DFT results

compound	case	method	remark	result
pre-reaction complex of the gas-phase protolysis TiBr4 + N2H4 → Ti(NH2NH)Br3 + HBr	spin-zero state	PW6B95-D3(BJ)//ωB97X-D3(BJ)	not checked against measurements	enthalpy at 298 K with respect to the infinitely separated reactants -81.8 kJ/mol
gas-phase dissociative electron attachment e⁻ + SiH3(CH2SiMe3) → SiH2(CH2SiMe3)⁻ + H	-	CCSD(T)//ωB97X-D3(BJ)	not checked against measurements	0 K thermochemical threshold energy 2.57 eV
MoI3 adsorbed on Mo(111)	-	RPBE//rev-vdW-DF2	the same calculation in rev-vdW-DF2 missed its lab check on binding energies	harmonic free energy of adsorption at 10 Pa and 200 °C -4.96 eV; harmonic free energy of adsorption at 10 Pa and 300 °C -4.67 eV; harmonic free energy of adsorption at 10 Pa and 400 °C -4.38 eV
Cl-terminated Si(100)-(2×1) (one Cl per dimer atom)	etch step Cl2(g) → Cl (on the site's neighbour Si) + Cl (on the site's own Si), with the surface's Si-Si (the named bond) parted (the first reaction of Cl2 near the Si-Si dimer bond of (*O)(*Si)(*SiCl)SiCl; O inserted in one of its back bonds), simulation box with 1.18 nm² in-plane area	r2SCAN+rVV10	-	dipole change Δμ per cell along the outward surface normal (TS minus starting surface) -0.11 e Å; Hirshfeld partial charge on the reacting silicon in the transition state 0.26 e; change in the slab's outward dipole per simulation cell from the unreacted surface to the products before desorption 0.03 e Å
elementary step SiIN(CH3)2* → SiN(CH3)2* + I* on Si-terminated MoSi2(10-11) (hexagonal phase)	-	harmonic transition-state theory on r2SCAN+rVV10//rev-vdW-DF2	the same calculation in rev-vdW-DF2 missed its lab check on barriers; the saddle has no imaginary mode on a rigid slab	log10 of the rate constant of the forward reaction in s⁻¹ at 200 °C 7.7; log10 of the rate constant of the forward reaction in s⁻¹ at 300 °C 8.6; log10 of the rate constant of the forward reaction in s⁻¹ at 400 °C 9.3
GaP	native Ga interstitial, ground-state configuration in each charge state	r²SCAN	not checked against measurements	relaxation volume ΔV_rel of the +3 charge state, Fermi energy at the valence band edge 24.7 Å^3; relaxation volume at charge +3, Fermi level at the bottom of the conduction band 15.5 Å^3; change in formation energy per unit tensile biaxial strain in the (001) plane for charge state +3 with the Fermi level at the valence band maximum -155 meV/%; ∂E_form/∂ε for [110] uniaxial loading with free lateral relaxation, tensile strain positive, charge +3, Fermi energy at the VBM -76 meV/%
pristine NiSi(010) in the Pnma setting with b as the smallest lattice parameter	Si atom (bonded to 3 H, and to 2 Ni and Si of the surface) of intact adsorbed SiH3, adsorbate coverage of 0.89 per nm²	r2SCAN ΔSCF on r2SCAN+rVV10 geometries	its lab check passed, but had no case like this; the thin slab distorts; the surface is metastable, as it has a lower form; at best metastable, as a reacted form is lower	Si 2p3/2 BE (vs. EF, one-point calibration to experiment) 100.14 eV; binding energy offset of the silicon 2p3/2 photoemission peak from the substrate's own peak 0.58 eV; Si 2p3/2 initial-state shift vs. the substrate line 0.15 eV; ΔBE_final(Si 2p3/2) vs. substrate peak 0.43 eV
amorphous Si2N2O surface terminated with 1.7 NH2, 3.4 OH and 3.4 NH groups per nm²	reaction O-H* + MoF6 → O-MoF5* + HF, 1.18 nm² of surface per supercell	rev-vdW-DF2//r2SCAN+rVV10	r2SCAN+rVV10 missed its lab check on barriers; its edge-sharing tetrahedra may be unusually reactive; one patch of a glass that a learned potential made; the slab has a lower form	saddle-point energy relative to the isolated reactants -0.25 eV